Calculated properties

iPrNH2 adsorbed on hydroxylated α-Al2O3(0001), with 15.3 bridging OH per nm² (coverage 0.73 × 10¹⁴ cm⁻², molecular state) was studied in HSE06-D3//r2SCAN+rVV10 (remark: not checked against measurements), where its adsorption energy (negative if bound) equals -0.68 eV.
adsorption structure of N₂H₄ on dehydrated a-SiO₂ bearing 1.4 free OH nm⁻² and strained, surface-exposed silicon atoms (coverage 0.69 × 10¹⁴ cm⁻², molecular state) was studied in HSE06-D3//r2SCAN+rVV10 (remark: the same calculation in r2SCAN+rVV10 missed its lab check; one small patch, and a learned potential made the glass; the surface is metastable, as it has a lower form), where its adsorption energy (negative if bound) equals -1.74 eV.
Within RPBE-D3//r2SCAN+rVV10, SiMe2Cl2 adsorbed on hydroxylated monoclinic HfO2(-111), with 2.3 terminal OH and 2.3 bridging OH per nm² (coverage 0.76 × 10¹⁴ cm⁻², molecular state) (remark: not checked against measurements; partly dissociated, with a bond stretched by over 18%; at best metastable, as a reacted form is lower in r2SCAN+rVV10) is found to have an adsorption energy (negative if bound) of -0.86 eV.
HCHO on a Si(100)-(2×1) slab whose dimer atoms each carry one Cl (coverage 0.85 × 10¹⁴ cm⁻², molecular state) was studied in r2SCAN+rVV10 (remark: not checked against measurements; at best metastable, as a reacted form is lower in r2SCAN+rVV10), where its adsorption energy (negative if bound) equals -0.17 eV.